| compound | case | method | remark | result |
|---|---|---|---|---|
| Cl* on Rh(111) with 15.9 pre-adsorbed Si* per nm² | surface cell area 1.01 nm² | r2SCAN+rVV10//rev-vdW-DF2 | the same calculation in rev-vdW-DF2 missed its lab check on clean surfaces; the slab's lower magnetic state isn't used | adsorbate binding energy (negative = attractive) -2.94 eV; ΔE$_{ads}$ relative to the clean surface (positive = weaker adsorption) 0.87 eV |
| H$_2$ on unpassivated InP(110) | intact molecule, surface coverage 0.68 nm^-2 | rev-vdW-DF2//r2SCAN+rVV10 | the same calculation in r2SCAN+rVV10 missed its lab check | electronic adsorption energy ΔE$_{ads}$, exothermic negative -0.07 eV |
| CF4 adsorbed on Si(100)-(2×1), with one OH and one H on each dimer, and every OH on the same side of the row | coverage 0.85 per nm², intact | ωB97M-V//r2SCAN+rVV10 | not checked against measurements | electronic adsorption energy ΔE$_{ads}$, exothermic negative -0.23 eV |
| HNMe2 adsorbed on α-quartz SiO2(0001) with 9.7 geminal silanols per nm² | intact molecule, surface coverage 0.70 nm^-2 | rev-vdW-DF2//r2SCAN+rVV10 | the same calculation in r2SCAN+rVV10 missed its lab check | electronic adsorption energy ΔE$_{ads}$, exothermic negative -0.82 eV |
| MoOCl$_4$ adsorption complex on Si$_{0.5}$Ge$_{0.5}$(100)-(2x1) at an hydrogen coverage of one atom per dimer atom | intact molecule, surface coverage 0.82 nm^-2 | HSE06-D3//r2SCAN+rVV10 | not checked against measurements; its spin isn't that in which it was relaxed; the program warned about an electronic state; the gap nearly closes, so it's sensitive to the cell and method; one random arrangement of the alloy | electronic adsorption energy ΔE$_{ads}$, exothermic negative -1.02 eV |
| bare Ir(111) with adsorbed AlMe2Cl | intact molecule, surface coverage 0.98 nm^-2 | r2SCAN+rVV10 | this method missed its lab check; partly dissociated, with a bond stretched by over 18%; counts from the monomer, though the vapour can be largely dimers | electronic adsorption energy ΔE$_{ads}$, exothermic negative -2.44 eV |
| NH$_3$ adsorbate on a bare β-Si$_3$N$_4$(10-10) slab | intact molecule, surface coverage 0.76 nm^-2 | ωB97M-V//r2SCAN+rVV10 | not checked against measurements | electronic adsorption energy ΔE$_{ads}$, exothermic negative -2.18 eV |
| adsorbed TiF$_4$ on bare Mo(110) | intact molecule, surface coverage 0.89 nm^-2 | rev-vdW-DF2 | the same calculation in r2SCAN+rVV10 missed its lab check | electronic adsorption energy ΔE$_{ads}$, exothermic negative -1.68 eV |
| HI adsorbed on a free monolayer of MoS2 | coverage 0.72 per nm², intact | ωB97M-V//r2SCAN+rVV10 | not checked against measurements | electronic adsorption energy ΔE$_{ads}$, exothermic negative -0.23 eV |
| SiH$_4$ coadsorbed with acac on Ru(0001) (acac preadsorbed at 2.5 nm⁻²) | 1.59 nm² cell, acac: acetylacetonate | rev-vdW-DF2 | this method missed its lab check on clean surfaces; an adsorbed state may be short-lived; only a state on top of the layer, and a chemisorbed one may have been missed; it may split as it lands | adsorbate binding energy (negative = attractive) -0.25 eV |
| H2S adsorbed on zinc-blende ZnS(110), with one H2S for each top Zn, a third of them split into SH and H | intact molecule, surface coverage 0.82 nm^-2 | r2SCAN+rVV10 | not checked against measurements | electronic adsorption energy ΔE$_{ads}$, exothermic negative -0.31 eV |
| adsorbed NH$_3$ on Al-terminated Al$_3$Ta(110) | - | optB88-vdW//rev-vdW-DF2 | the same calculation in rev-vdW-DF2 missed its lab check | adsorbate binding energy (negative = attractive) -0.86 eV |
| CH3CHO adsorbed on Ni-terminated δ-Ni2Si(100) (axes b < a < c) | - | rev-vdW-DF2 | this method missed its lab check | adsorbate binding energy (negative = attractive) -0.94 eV; formation energy w.r.t. CH$_4$(g) + H$_2$O(g) + H$_2$(g) 1.60 eV |
| acetylacetone (enol) adsorbed on bare cubic TaN(100), distorted | intact molecule, surface coverage 0.65 nm^-2 | RPA@PBEsol//r2SCAN+rVV10 | not checked against measurements; the thin slab distorts; the surface is metastable, as it has a lower form; at best metastable, as a reacted form is lower in r2SCAN+rVV10 | electronic adsorption energy ΔE$_{ads}$, exothermic negative -3.14 eV |
| H2S adsorbed on hydroxylated α-Al2O3(0001), with 5.1 terminal OH and 5.1 bridging OH per nm² | coverage 0.73 per nm², intact | RPBE-D3//r2SCAN+rVV10 | not checked against measurements | electronic adsorption energy ΔE$_{ads}$, exothermic negative -0.42 eV |
| ZrCl4 adsorbed on hydroxylated wurtzite ZnO(0001), with 5.6 bridging OH per nm² | coverage 0.92 per nm², intact | HSE06-D3//r2SCAN+rVV10 | not checked against measurements; the slab has an unscreened polarization field; a bond of the surface opens | electronic adsorption energy ΔE$_{ads}$, exothermic negative -4.25 eV |